DFT results

DFT-HSE06 run on PdICl in P-1 finished: calculated energy band gap = 1.53 eV